Calculated properties

Within WC, Ga1 Ti3(111) surface in Pm-3m (d_slab = 6.9 Å) is found to have a workfunction of 3.90 eV. Hf5 Ru4 V1(110) surface in P4/mmm (d_slab = 6.8 Å) was studied in HISS, where its workfunction equals 4.37 eV. Ga1 Rh3(111) surface in Pm-3m (d_slab = 13.1 Å) was studied in r²SCAN, where its workfunction equals 4.96 eV. Within optB88-vdW, a (100)-oriented slab of Cu1 O2 Sr1 (~9 Å thick, outermost Cu replaced by Ni) is found to have a workfunction of 2.21 eV.